RhGe (Pnma), (001) surface, 12.9 Å film by r2SCAN+SOC -> WF 4.67 eV
potassium sodium hydride KNaH2, (110) film, ~10 Å thick ({100} of the parent cubic lattice), outermost K replaced by Tl by DFT-LDA -> ionization potential 3.70 eV